Simulation summary

With ωB97M-V//r2SCAN+rVV10, we obtain for AlMe2(OiPr) adsorbed on Ge(100)-(2×1), with one OH and one H on each dimer, and every OH on the same side of the row (intact molecule, surface coverage 0.78 nm^-2) (remark: not checked against measurements; counts from the monomer, though the vapour can be largely dimers) a binding energy to the surface (negative if bound) of -1.97 eV.
With DLPNO-CCSD(T)/CBS//B3LYP-D4 plus ωB97M-V/SMD solvation, we obtain for the silicon nitride wet-etch step in which H2O cleaves the Si-N bond of the model cluster Si(NH₂)₃-NH₂ in aqueous solution (microsolvated by 2 additional waters, in pure water, associative channel, not the lowest located) (remark: this method missed its lab check; ωB97M-V's Si-N barriers are far below those from measured etch rates) a Gibbs free energy barrier at 25 °C (largest rise from the reactants or any preceding minimum) of 89.8 kJ mol⁻¹.
With TASK on r2SCAN geometries, we obtain for ZnTe (F-43m) with Ga replacing 1.56% of the Zn atoms (2.8×10²⁰ cm⁻³) (neutral dopant repeated periodically, cell clamped at the dopant-free r2SCAN+rVV10 lattice, SO coupling ignored) (remark: not checked against measurements) a VBM energy of the doped crystal relative to the pristine VBM, after alignment at the host cores of -0.008 eV, a remaining spectral weight at the top of the valence band of 100 %, a percentage contribution of gallium to the valence band maximum (VBM) of 0.1 %, a VBM exchange splitting ΔE_ex (minority − majority) of 0.007 eV, a change in CBM energy due to doping, with the host atom cores as reference of 0.029 eV and a remaining spectral weight at the bottom of the conduction band of 81 %.
With PBEsol on HSE06 geometries, we obtain for W on In's site next to Zn on Ga's site in InGaZnO4 in P2/m (Ga and Zn ordered in rows, charge +1, spin 1/2, on the In site with 6 O at a mean 2.19 Å, about C1 symmetry, nucleus: Ga with 5 O at 1.86 to 2.12 Å, 3.64 Å from the atom with the most spin) (remark: the isotropic part lacks core polarization) an isotropic hf interaction constant a of ⁶⁹Ga of 29.7 MHz and a ⁶⁹Ga anisotropic hyperfine parameter b (A∥ = a + 2b) of 1.31 MHz.
With HSE06, we obtain for Hf-site Mg paired with Hf-site Sn in monoclinic hafnium(IV) oxide in P2₁/c (energetically preferred configuration in each charge state) (remark: not checked against measurements) a minimum principal component of the elastic dipole tensor for q = 0 (positive = expansive) of -6.4 eV, an intermediate eigenvalue of the elastic dipole tensor in charge state 0 (positive for lattice expansion) of -2.4 eV and a largest eigenvalue of the defect force-dipole tensor at charge 0 (positive when the defect expands the lattice) of 4.6 eV.
With PBEsol ΔSCF on r2SCAN+rVV10 geometries, we obtain for an N atom (bonded to 2 C and Zr, and to Ta of the surface; N-C 1.47 to 1.48 Å, N-Zr 2.33 Å, N-surface Ta 2.33 Å; one of 2 alike) of intact adsorbed Zr(NEtMe)4 on bare cubic TaN(100), distorted (coverage 0.65 per nm²) (remark: its lab check passed, but had no case like this; the thin slab distorts; the surface is metastable, as it has a lower form; the slab is probably too thin, so it may be 0.4 eV off; the hole is probably overscreened in this small cell) a N 1s BE (vs. E_F, one-point calibration to experiment) of 399.12 eV and a N 1s binding energy shift relative to the substrate peak of 0.48 eV.
With PBEsol ΔSCF on r2SCAN+rVV10 geometries, we obtain for a Si atom (in C4H10NSi; bonded to N and 2 C, and to 2 Ti of the surface) of reacted SiMe2(NMe2)2 (split into C4H10NSi (on Ti), 2 × H (on Ti) and C2H6N (on Ti)) on clean Ti(0001) surface (θ = 0.84 nm⁻²) (remark: not checked against measurements; other products may be lower) a core-level Si 2p3/2 binding-energy shift (relative to Si bonded to 2 N and 2 C in gaseous SiMe2(NMe2)2, after adding the adsorbate-free surface's work function) of -1.18 eV.
Calculations on interstitial H in amorphous In-Ga-Sn oxide (In:Ga:Sn = 4:1:1) (155-atom sample no. 1) with HSE06 (relaxed in HSE06) + transition-state theory with r2SCAN prefactors (remark: a learned potential made the glass; the activation energy is too high, to judge by measurements on In-Ga-Zn oxides) yield a base-10 logarithm of the defect diffusivity in cm²/s at 100 °C in the +1 charge state of -18.4, a base-10 logarithm of the defect diffusivity in cm²/s at 200 °C in the +1 charge state of -14.9, a base-10 logarithm of the defect diffusivity in cm²/s at 300 °C in the +1 charge state of -12.6 and a base-10 logarithm of the defect diffusivity in cm²/s at 400 °C in the +1 charge state of -11.0.
Calculations on an O atom (neighbours Zn at 1.99 Å (which has 4 O), Zn at 2.01 Å (4 O), In at 2.01 Å (3 O); 3.89 Å from the defect) at an O vacancy holding one H (charge 0; as H on metal; the missing O was bonded to 1 In and 2 Zn; nearest metals Zn at 1.6 Å, In at 2.1 Å, Zn at 2.3 Å, In at 2.9 Å and Zn at 3.4 Å) in amorphous In-Zn oxide (In:Zn = 1:1) with LAK on r2SCAN geometries (remark: not checked against measurements; a learned potential made the glass; this form is never the stable one in HSE06) yield a ¹⁷O isotropic hfcc of -22.5 MHz, a ¹⁷O HFC tensor principal value of least magnitude of -10.6 MHz, an intermediate-magnitude principal value of the ¹⁷O hyperfine tensor of -11.4 MHz and a principal ¹⁷O hyperfine coupling constant of largest magnitude of -45.5 MHz.
Calculations on NiSi₂ (fluorite, C1), Σ11 (113)[11̄0] symmetric tilt GB, Ti on Si site (most compressed Si substitutional site, solute coverage 1/0.72 nm⁻²) with r2SCAN (remark: not checked against measurements) yield an E_seg vs. substitutional solute in bulk NiSi₂ (E_seg < 0: segregation favored) of 0.08 eV.
With r2SCAN on HSE06 geometries, we obtain for Li on Zn's site next to a vacancy of Zn in wurtzite ZnO in P63mc (charge -1, spin 1, about C1 symmetry, nucleus: O with 2 Zn at 1.97 Å and 1 Li at 1.99 Å, with the most spin) an oxygen-17 quadrupole coupling constant (QCC) of -12.2 MHz and a net unpaired spin inside the atomic Voronoi polyhedron of 0.798 electrons.
With r2SCAN, we obtain for the Mg_Ru + O_i defect complex in elemental ruthenium in P6₃/mmc (supercell with 96 lattice sites) a pair separation r(Mg–O) for the most stable structure identified of 1.79 Å.
Calculations on the reaction Pb* + 2 F* + 2 NH3(g) → Pb vacancy + PbF2(NH3)2(g) at a top Pb atom (originally bonded to 7 F) on β-PbF2(111) (1.35 nm² cell) with r2SCAN+rVV10 (remark: not checked against measurements; the vacancy's form may be peculiar to r2SCAN+rVV10) yield an energy of the overall reaction per atom removed of 1.18 eV.
With r2SCAN, we obtain for polar o-HfO₂ with 6.25% of the cations replaced by Lu and 1.56% of the O sites left vacant as compensation (Hf₃₀Lu₂O₆₃ SQS supercell, one configuration, matched to the polar phase's (001) plane at -2% biaxial strain, own lowest-energy orientation) (remark: not checked against measurements) a ΔE vs. polar Pca21 film of -24.2 meV per formula unit.
Calculations on the reaction P=O + HCl → P(Cl)-OH of one molecule with one P=O bond in P-doped amorphous SiO2 (PSG) with eight Si atoms for every P atom (simulation cell Si₃₂P₄O₇₄) (for a typical P=O bond of 1.45 Å, d(P–O) = 1.45, 1.55, 1.55, 1.59 Å at the attacked P, doubly bonded O coordinated to 1 P) with PBE0-D3(BJ) on r2SCAN+rVV10 geometries (remark: not checked against measurements; the glass is a bond-switching model) yield an insertion energy of the intact molecule from the gas phase to a site beside the bond in the empty glass of -0.28 eV.
Calculations on N-site C paired with B-site Si in h-boron nitride (at the measured lattice, charge +1, spin 1/2, about Cs symmetry, nucleus: B with 2 N at 1.43 to 1.44 Å and 1 C at 1.51 Å, 1.51 Å from the atom with the most spin, mean of 2 alike) with r2SCAN on HSE06 geometries (remark: in a test radical the isotropic part was over 25% off the all-electron value) yield an isotropic component of the boron-11 hyperfine interaction of -22.4 MHz and an axial part b of the boron-11 hyperfine tensor (where A∥ = a + 2b) of 2.29 MHz.